| formula | space group | functional | mean Bader charge (Hf) [e] | mean Bader charge (Pd) [e] | mean Bader charge (Ga) [e] |
|---|---|---|---|---|---|
| HfPd3Ga2 | P-3m1 | DFT-r2SCAN | 1.78 | -0.83 | 0.36 |